First-principles data

interstitial H near the interface of Al2O3 on cation-terminated In0.5Ga0.5As(001) (7.3 Å into the In0.5Ga0.5As from interface 1, the upper cation-terminated (001) face of In0.5Ga0.5As against Al2O3, bonded to 1 As at charge +1, bonded to 1 Ga at charge -1) was studied in r2SCAN meta-GGA (remark: one site in one model; one charge is only metastable; the same calculation in HSE06 missed its lab check), where its E_t − E_v (+1/0), In0.5Ga0.5As equals 0.79 eV, its E_t − E_v (+1/-1), In0.5Ga0.5As equals 0.53 eV and its E_t − E_v (0/-1), In0.5Ga0.5As equals 0.27 eV. an As vacancy near the interface of pseudomorphic In0.5Al0.5As on In0.5Ga0.5As(001) (In0.5Ga0.5As side of interface 1, d = 3.7 Å, NN = 2 Ga + 2 In) was studied in TASK (remark: one site in one model; one charge is only metastable; not converged with the cell's size; the same calculation in HSE06 missed its lab check), where its E_t − E_v (-1/-2), In0.5Ga0.5As equals 1.14 eV. an In vacancy near the interface of pseudomorphic In0.5Ga0.5As on InP(001) (8.1 Å into the In0.5Ga0.5As from interface 1, at a site bonded to 4 As) was studied in TASK (remark: one site in one model; a metastable level in HSE06; the same calculation in HSE06 missed its lab check), where its E_t − E_v (-1/-2), In0.5Ga0.5As equals 0.32 eV.